PBEsol ΔSCF on r2SCAN+rVV10 geometries run on bare RuAl (110) substrate, surface Ru atom (bonded to 6 Al and 4 Ru, and to F of the adsorbate; level with the adsorbate-free surface's top heavy atom) beside intact adsorbed TiF4, coverage 1.00 per nm² (remark: its lab check passed, but had no case like this) finished: Ru 3d5/2 binding energy shift relative to the substrate peak = 0.04 eV